DFT results

cerium bromide (CeBr3) (space group P6_3/m) was studied in r2SCAN meta-GGA, where its rigidity modulus equals 15 GPa and its Young's modulus E equals 39 GPa.

BaIr2P2 (space group I4/mmm) was studied in r2SCAN meta-GGA, where its density ρ equals 9.70 g/cm3, its E_coh equals 5.59 eV/atom and its electronic density of states at the Fermi level N(E_F) equals 0.49 per eV per atom.

barium zinc oxide (BaZnO2) (space group P3_121) was studied in DFT (PBE), where its magnetic moment per atom equals 0.00 μ_B/atom.

Within r²SCAN+rVV10, BaRhN (space group P63/mmc) is found to have a mean atomic volume of 25.5 Å3/atom.

Within HSE06 hybrid DFT, the Sr-Pb compound Sr2Pb (space group Pnma) is found to have a calculated E_g^dir of 0.26 eV.

lead titanium oxide (PbTiO3) (space group R-3) was studied in r²SCANh, where its magnetic moment per atom equals 0.00 μ_B/atom.

Within r2SCAN meta-GGA, magnesium beryllium vanadium nitride (MgBeVN3) (space group Cc) is found to have a magnetic moment per atom of 0.00 μ_B/atom.

(H3O)Sr(HSO4)(SO4) (space group P-1) was studied in r²SCAN+rVV10, where its density ρ equals 2.88 g/cm3, its ΔE vs. competing phases equals 25 meV/atom and its E_coh equals 4.36 eV/atom.

Within r²SCAN+rVV10 fit to orders, MnS (space group P42/mnm) is found to have a spin-wave bandwidth from exchange constants fitted to magnetic orderings of 74 meV and a Weiss temperature θ from a fit to spin-configuration energies of -1479 K. In experiments on MnS (Fm-3m), the Curie-Weiss temperature is -528 K (fcc lattice of Mn ions).

cubic RbTaO3 was studied in r2SCAN meta-GGA, where its density ρ equals 7.96 g/cm3, its ΔE vs. competing phases equals 24 meV/atom and its E_coh equals 6.25 eV/atom.

manganese tungsten iodide (MnWI5) (space group Cmme) was studied in r²SCAN+U, where its magnetic moment per atom equals 0.00 μ_B/atom.

Within r²SCAN+rVV10, VSe2I2 (space group C2/m) is found to have a density ρ of 5.23 g/cm3, a ΔE vs. competing phases of 43 meV/atom and an E_coh of 3.15 eV/atom.